| crystal | symmetry | case | functional | remark | result |
|---|---|---|---|---|---|
| hydroxylated MgO(111), with 13.1 bridging OH per nm² | - | recoil ejection of OH from the surface, kick along the outward normal to the group OH as a whole, which has 3 O-Mg bonds to the surface and whose O lies 0.96 Å below the highest atom, 0.91 nm² cell at 0 K, one trajectory after a recoil of 6.9 eV | r²SCAN molecular dynamics | the fragment may still share charge with the slab where its flight was stopped | PE gain (t = 6.21 fs) 0.88 eV; PE gain (t = 13.02 fs) 1.97 eV; PE gain (t = 19.26 fs) 2.50 eV; PE gain (t = 27.44 fs) 3.16 eV; PE gain (t = 36.31 fs) 3.51 eV; PE gain (t = 45.31 fs) 3.88 eV |
| gaseous V(iPr)Cl3 | - | name: trichloro(isopropyl)vanadium | binary-encounter-Bethe (BEB) theory on G0W0 levels//ωB97X-D3(BJ) | not checked against measurements | total ionisation cross section σ_ion for 10 eV electrons 0.0280 Å²; total ionisation cross section σ_ion for 12 eV electrons 0.361 Å²; total ionisation cross section σ_ion for 15 eV electrons 2.94 Å²; total ionisation cross section σ_ion for 20 eV electrons 8.24 Å²; total ionisation cross section σ_ion for 30 eV electrons 15.5 Å²; total ionisation cross section σ_ion for 50 eV electrons 21.3 Å² |
| selenium-doped InSb (F-43m) with a dopant concentration of 4.5×10²⁰ atoms/cm³ (3.12% of the antimony replaced) | - | without spin-orbit coupling, r2SCAN+rVV10 cell size and shape kept as before doping, periodically spaced neutral dopants | LAK on r²SCAN geometries | not checked against measurements | VBM shift upon doping, with host-core alignment -0.066 eV; Bloch character retained by the valence band edge 97 %; Se share of the VB edge 1.0 %; energy shift of the bottom of the conduction band on doping, with the cores of the host atoms lined up -0.180 eV; Bloch spectral weight of the CB edge 88 %; percentage contribution of selenium to the conduction band minimum (CBM) 2.1 % |
| SiH₄ adsorbed on the Si-terminated HfSi(210) surface (b < c < a) | - | - | rev-vdW-DF2 | this method missed its lab check | ΔE_ads (negative for stable adsorption) -1.21 eV |
| cubic Y2O3 | Ia-3 | Sn on Y's site, charge -2, spin 1/2, on the Y site with 6 O at a mean 2.28 Å, about C3 symmetry | r²SCAN on HSE06 geometries | this charge is never the stable one | sum of O atomic spin populations 0.38 electrons; sum of Sn atomic spin populations 0.42 electrons; sum of Y atomic spin populations 0.20 electrons |
| hydroxylated m-HfO₂(1̄11) with terminal and bridging OH coverages of 2.3 and 2.3 nm⁻² | - | Ta atom (bonded to 5 F, and to 2 O of the surface) of intact adsorbed TaF5, adsorbate coverage of 0.76 per nm² | r²SCAN+rVV10 | partly dissociated, with a bond stretched by over 18%; a bond of the surface opens | shortest Ta–F bond length 1.87 angstrom; maximum bond distance r_max(Ta–F) 2.19 angstrom; smallest r(Ta–O) to a substrate atom 2.01 angstrom; longest Ta–O bond length to the surface 2.03 angstrom; Δz above the uppermost heavy atom of the adsorbate-free surface 0.8 angstrom |
| V_O–2F complex near the interface of a-HfO₂ on a-InGaZnO₄ | - | 2.0 Å into the a-InGaZnO₄ from interface 2 | r2SCAN meta-GGA | one site in one model; shallow levels aren't counted; the defect moves or rebonds away from this site | stable defect charge at EF − EV = 0, with EV that of a-InGaZnO₄ 2 e; equilibrium defect charge in the n-type limit, EF = EC of amorphous InGaZnO₄ 0.00 e |
| gallium dangling bond back-bonded to three arsenic atoms near the interface of HfO₂ with the (110) surface of GaAs | - | 1.0 Å into the GaAs from interface 2, the lower (110) face of GaAs against HfO2, total charge 0, reaction: Ga• + H2O → Ga-OH + H | HISS | one path at one site in one model; the dangling bond's spin starts on another atom; the released atom ends up bonded, not free; the reactants have a lower arrangement; not checked against measurements | initial-state energy, EIS, with the lone neutral dangling bond and H₂O in the gas phase as the energy zero 0.10 eV |
| P at a subsurface interstitial site of the Co/Si-terminated CoSi₂(110) surface | - | 1.2 P atoms/nm², lowest-energy site within 2.15 Å below the surface | r²SCAN+rVV10 on rescaled rev-vdW-DF2 geometries | the same calculation in rev-vdW-DF2 missed its lab check on pure metals | incorporation energy of P with μ_P = E(PH₃) − 3/2 E(H₂) (gas-phase molecules, negative when exothermic) 2.71 eV; E − E(P on surface) 3.77 eV |
| hydroxylated (101) face of α-cristobalite SiO₂ with 4.9 OH nm⁻² present as single silanols | - | band of the bend of CH bonded to two C and Hf (the 6th highest in wavenumber of 6 such; 6 modes per cell) at the reacting site after the step O-H* + HfCp2Me2 → O-Hf(C5H5)2Me* + CH4, A_cell = 1.6 nm² | DFT (PBEsol) | not checked against measurements; the product may have lower forms; rough, from few k-points | IIR per cell (in-plane, x + y) 280 km/mol |
| α-AlF3(01-12) at its sixfold site | - | reaction Al* + 3 F* + 3 CF3COOH(g) → Al vacancy + Al(CF3COO)3(g) + 3 HF(g) at a top Al atom (originally bonded to 6 F), 1.92 nm² cell | rev-vdW-DF2//r²SCAN+rVV10 | r2SCAN+rVV10 missed its lab check on which materials etch | energy change of the overall reaction per etched atom 4.93 eV |
| zinc-blende ZnS(110), with one H2S for each top Zn, a third of them split into SH and H | - | etch step *Zn + *SH + HF(g) + HF(g) → *Zn-F + HF(g) + H2S(g) (HF turning SH into H2S, with a second HF as the proton's relay), 1.22 nm² cell | ωB97M-V//r²SCAN+rVV10 | not checked against measurements; other bonds change too; the reference surface relaxed to a lower form | net reaction energy including product desorption, relative to the separated reactants 0.83 eV |
| the aqueous cleavage of the Ge-N bond of GeF3-NHGe(OH)3 (a cluster model of the oxidised surface of a nitride of Ge) by water | - | 3 further explicit waters, in pure water, associative path | PBE0-D3(BJ)/SMD//B3LYP-D4 | this method missed its lab check; the change with temperature is unreliable | log10 of the pseudo-first-order Eyring rate constant per bond in s⁻¹ at 80 °C in pure water 6.9; log10 of the pseudo-first-order Eyring rate constant per bond in s⁻¹ at 160 °C in pure water 8.1 |
| cubic TaN | Fm3̄m | freestanding 0.38 nm thick membrane with (111) surface orientation, made, conduction along [101̄] at 300 K, 3 layers of atoms, each face ending in tantalum | PBEsol + non-self-consistent spin-orbit coupling on rescaled r²SCAN geometries | not checked against measurements | Sharvin conductance per unit width with EF shifted by -0.2 eV 4.85 G₀/nm; Sharvin conductance per unit width with EF shifted by -0.1 eV 5.01 G₀/nm; Sharvin conductance per unit width with EF shifted by +0.1 eV 5.47 G₀/nm; Sharvin conductance per unit width with EF shifted by +0.2 eV 5.61 G₀/nm |
| HfZrO₄ | Pc | Ag_{Hf}, polar orthorhombic phase, Hf and Zr in alternate (001) planes, charge -2, spin 1/2, about C1 symmetry, nucleus: Ag with 5 O at 2.10 to 2.43 Å, part of the defect and with the most spin | PBEsol on HSE06 geometries | transition-metal guests' couplings missed their lab check; the orbital term is left out, and may be large | isotropic hyperfine coupling constant of ¹⁰⁷Ag 59.5 MHz; b(¹⁰⁷Ag) (A∥ = a + 2b) 30.1 MHz |
| amorphous In-Ga-Zn oxide (In:Ga:Zn = 4:1:1) | - | In atom (bonded to 5 O; 3.87 Å from the defect) at an O vacancy holding two H (charge 0; as two H on metals; the missing O was bonded to 4 In; nearest metals In at 2.1 Å, In at 2.2 Å, In at 2.3 Å, In at 2.4 Å and Ga at 3.2 Å) | r2SCAN meta-GGA | such values missed their lab check, which had only other elements; a learned potential made the glass | C_Q (e²qQ/h) of ¹¹⁵In -193 MHz; quadrupolar asymmetry 0.41 |
| rhombohedral BaTiO3 | R3m | Be on Ba's site | r²SCAN with HSE06 band edges | - | lowest charge state that is stable 0.00 e |
| amorphous mixed oxide of indium, gallium and zinc in the atomic proportions 3:1:1 | - | O atom (bonded to 2 In and 1 Ga; 3.15 Å from the defect) at interstitial H (charge -1; as a hydroxyl; nearest metals Ga at 2.4 Å, In at 2.5 Å, In at 2.6 Å, Ga at 2.9 Å and In at 3.1 Å) | LAK on r²SCAN geometries | such values missed their lab check; a learned potential made the glass; it may ionize in a larger cell; metals trap two of the electrons, and in HSE06 such forms are almost never as stable as charge +1; includes a lasting rearrangement of the glass | C_Q(¹⁷O) 3.49 MHz |
| Si₂Cl₆* dissociation to 2 SiCl₃* on CoSi(100) (mixed Co/Si termination) with a PF₃ coverage of 3.4 nm⁻² | - | lateral cell area: 1.17 nm² | RPBE//rev-vdW-DF2 | the barrier may be far too high, as the path may not begin at the reactant's lowest pose; further bonds break past the saddle | Ea,app (from the gas-phase reactant) 3.73 eV; ΔEa,app (covered − clean), with gas-phase reference states 3.12 eV |
| Pd2Al3 | P-3m1 | free-standing 3 nm thick (10-10) film, 25 atomic layers, both faces Al-terminated, 300 K, current along [0001] | RPBE on rescaled r²SCAN geometries | not checked against measurements | ballistic Landauer conductance per width 13.3 G₀/nm; ballistic Landauer conductance per cross-sectional area G/A 0.338 ×10¹⁵ S/m²; bulk-normalized ballistic conductance per area 0.742; ratio of electrical conductivity to that of the bulk for a common constant relaxation time 0.689 |
| bare (001) surface of C54-TiSi₂ | - | surface Ti atom (bonded to H and 8 Si, and to C of the adsorbate; level with the adsorbate-free surface's top heavy atom) beside intact adsorbed Ta(NtBu)(NEt2)3, adsorbate coverage of 0.64 per nm² | r²SCAN+rVV10 | the thin slab distorts; the surface is metastable, as it has a lower form; partly dissociated, with a bond stretched by over 18%; at best metastable, as a reacted form is lower; a bond of the surface opens | d(Ti–H) 2.15 angstrom; shortest Ti–Si bond length 2.56 angstrom; maximum bond distance r_max(Ti–Si) 2.84 angstrom; Ti(surface)-C(adsorbate) bond distance 2.69 angstrom |
| alpha-Al₂O₃ | - | Tc_{Al}, charge +1, spin 3/2, about C3 symmetry, nucleus: Tc with 6 O at 1.96 to 2.00 Å, part of the defect and with the most spin | PBEsol on HSE06 geometries | not checked against measurements | eQV_zz/h for the technetium-99 nucleus -2.19 MHz |
| bare Ir(111) | - | C atom (bonded to 3 H and B, and to Ir of the surface; one of 3 alike) of intact adsorbed BMe3, coverage 0.98 per nm² | RPBE ΔSCF on r²SCAN+rVV10 geometries | not checked against measurements; at best metastable, as a reacted form is lower | core-level C 1s binding-energy shift (relative to C bonded to 3 H and B in gaseous BMe3, after adding the adsorbate-free surface's work function) -0.85 eV |
| second transition state in the aqueous cleavage of the Si-O bond of Si(OSiH3)2(O⁻)-OSiH3 (a cluster model of SiO2 in an alkali) by acid hydrolysis with H3O⁺ | - | 3 further explicit waters, etchant at 1 mol/L, associative path; at this point: H transfer | ωB97M-V/SMD//B3LYP-D4 | - | bond order (Wiberg) of the Si–O linkage to the departing fragment 0.54; IAO charge on the central Si atom 1.87 e; IAO atomic charge on the departing O atom -1.01 e |